Computed values

Crystal; System; Functional; Remark; Result
amorphous Al2O3 with 7.2 OH per nm²; "H2O adsorbed on a full inhibitor layer of acetylacetone (enol) (bound by Hacac + OH* → C5H7O2* + H2O; 3.6 per nm²), 1.11 nm² cell, gas at 10 Pa"; transition-state theory on ωB97M-V//r2SCAN+rVV10; "r2SCAN+rVV10 missed its lab check on layers' densities and losses; one patch of a glass that a learned potential made; the slab has a lower form"; log10 of the equilibrium fractional coverage by the intact molecule at 250 °C, ignoring reactions -4.5
bare a-HfO2; Mo(CO)6 adsorbed, 1.19 nm² cell, gas at 10 Pa; transition-state theory on r2SCAN+rVV10; one patch of a glass that a learned potential made; log10 of the equilibrium fractional coverage by the intact molecule at 250 °C, ignoring reactions -3.2
hydroxylated α-cristobalite SiO2(101) (4.9 single silanols/nm²); tricarbonyl(trimethylenemethane)ruthenium adsorbed, 1.63 nm² cell, gas at 10 Pa; transition-state theory on HSE06-D3(BJ)//r2SCAN+rVV10; not checked against measurements; log10 of the equilibrium fractional coverage by the intact molecule at 250 °C, ignoring reactions -7.3
clean Ru(0001); "TaCl5 adsorbed on a full inhibitor layer of butanethiol (bound by BuSH → C4H9S* + ½ H2; 5.7 per nm²), 1.57 nm² cell, gas at 10 Pa"; transition-state theory on optB88-vdW//r2SCAN+rVV10; "not checked against measurements; with estimated vibrations"; log10 of the equilibrium fractional coverage by the intact molecule at 400 °C, ignoring reactions -7.7
amorphous Si3N4 with surface densities of 4.3 NH2 and 4.3 NH per nm²; "tetrakis(dimethylamido)hafnium adsorbed on a full inhibitor layer of octylphosphonic acid (bound by OctPO3H2 + NH2* → PC8H18O3* + NH3; 4.3 per nm²), less one molecule per cell,, 1.16 nm² cell, gas at 10 Pa"; transition-state theory on r2SCAN+rVV10; "not checked against measurements; one patch of a glass that a learned potential made; the reference layer relaxed to a lower form; the slab has a lower form; with estimated vibrations"; log10 of the equilibrium fractional coverage by the intact molecule at 250 °C, ignoring reactions -9.7
bare Mo(110); "diethylzinc adsorbed on a full inhibitor layer of butanethiol (bound by BuSH → C4H9S* + ½ H2; 5.9 per nm²), less one molecule per cell,, 1.54 nm² cell, gas at 10 Pa"; transition-state theory on optB88-vdW//r2SCAN+rVV10; "not checked against measurements; with estimated vibrations"; log10 of the equilibrium fractional coverage by the intact molecule at 250 °C, ignoring reactions -8.5
hydroxylated rutile SnO2(110) carrying 4.7 terminal OH per nm² and 4.7 bridging OH per nm²; (cyclopentadienyl)tris(dimethylamido)hafnium adsorbed, 1.29 nm² cell, gas at 10 Pa; transition-state theory on HSE06-D3(BJ)//r2SCAN+rVV10; "not checked against measurements; an electron probably moves on adsorption; sensitive to the slab's thickness"; log10 of the equilibrium fractional coverage by the intact molecule at 250 °C, ignoring reactions -6.3
Si-OH/Ge-H-terminated Si0.5Ge0.5(100), every dimer having OH on its Si and H on its Ge, on alternate sides of the row; MoO2Cl2 adsorbed, 1.22 nm² cell, gas at 10 Pa; transition-state theory on optB88-vdW//r2SCAN+rVV10; "not checked against measurements; a lower, reacted state exists; one random arrangement of the alloy"; log10 of the equilibrium fractional coverage by the intact molecule at 250 °C, ignoring reactions -5.6